When potassium sodium sulfide (KNaS) in P63/mmc, no. 194 is calculated with DD-r²SCANH, the calculated E_gap is 4.42 eV.
We ran PET-OMat-S+D3(BJ) (machine-learned potential) on magnesium telluride (MgTe) in R-3m, no. 166 (uniaxial [11-20] strain of -1%) (remark: without LO-TO splitting) and found that its highest-frequency Γ mode without LO–TO splitting is 262 cm⁻¹.